First-principles data

At the PBEsol+DMFT level, the Sr_Ca defect in calcium chromium manganese phosphide CaCrMnP2 [I-4m2, #119] (site fraction 1/5) shows a largest local d moment surviving at long times in the paramagnet of 1.566 μB and a max. instantaneous d moment of 2.382 μB.

At the PBEsol+DMFT level, the (010) surface of double perovskite Ca2NiWO6 (film thickness 8.3 Å) shows a largest local d moment surviving at long times in the paramagnet of 1.867 μB and a max. instantaneous d moment of 1.910 μB.

At the PBEsol+DMFT level, a neutral La vacancy in La2NiPtO6 [P21/c] (40-atom cell) shows a largest local d moment surviving at long times in the paramagnet of 1.683 μB and a max. instantaneous d moment of 1.799 μB.

At the PBEsol+DMFT level, Ag substituting for Si in B20 CoSi [P213] (1 in 16) shows a largest local d moment surviving at long times in the paramagnet of 0.164 μB and a max. instantaneous d moment of 1.302 μB.

At the PBEsol+DMFT level, Cu substituting for Ir in Ti6IrBi [Pm-3] (1 in 4) shows a largest local d moment surviving at long times in the paramagnet of 0.173 μB and a max. instantaneous d moment of 1.673 μB.

At the PBEsol+DMFT level, the (100) surface of NbGeAs [P4/nmm, #129] (film thickness 8.9 Å) shows a largest local d moment surviving at long times in the paramagnet of 0.265 μB, a max. instantaneous d moment of 1.784 μB and a quasiparticle mass enhancement of 1.149.

At the PBEsol+DMFT level, the P_Mg defect (site 1 of 2) in β-MgMoO4 [C2/m, #12] (doped with 25% phosphorus) shows a largest local d moment surviving at long times in the paramagnet of 0.849 μB and a max. instantaneous d moment of 1.659 μB.

According to PBEsol+DMFT, the (100) surface of SrNi2Ga2 intermetallic [P4/nmm, #129] (film thickness 4.2 Å) has a largest local d moment surviving at long times in the paramagnet of 0.062 μB, a max. instantaneous d moment of 0.971 μB and a quasiparticle mass enhancement of 1.245.